First-principles data

a-InGaZnO4, In atom (bonded to 5 O at 2.02 to 2.29 Å), no defects, quench #2 | r2SCAN with semicore states (remark: such values missed their lab check, which had only other elements; a learned potential made the glass) | quadrupole coupling constant C_Q of ¹¹⁵In: 186 MHz
pristine (0001) facet of Ru, ordered monolayer of the amine C12H27N (R-NH2 → RNH2*, R = dodecyl), 4.54 molecules per square nanometre, with 2 in the computational cell | rev-vdW-DF2 (remark: this kind of calculation missed its lab check; such tilts were far too large) | average inclination of the tails to the substrate normal: 39.5 °
α-AlF3(01-12) at the hexacoordinated surface site, ligand transfer F* + BCl3 → Cl* + BFCl2, which hands Cl to a top Al atom (originally bonded to 6 F), surface unit cell of 1.92 nm² | r2SCAN+rVV10 | length of the Cl–Al bond formed in the reaction, in the product geometry: 2.14 angstrom
reaction H2O + P(O)(OH)2(OP(O)(OH)2) → 2 H3PO4 in aqueous solution, 1 M undissociated species in pure water, implicit solvent only | PBE0-D3(BJ)/SMD//B3LYP-D4 (remark: checked against only a few measurements) | ΔG at 25 °C: -26.0 kJ mol⁻¹